DFT results

crystal	space group	system	method	shortest N-Mo interatomic distance [angstrom]
molybdenum (Mo)	Im-3m, no. 229	substitutional-interstitial Cl-N pair (Cl on the Mo site), supercell of 108 sites, d_pair = 3.79 Å, no host neighbors in common, CN(N–Mo) = 6	DFT-r2SCAN	1.93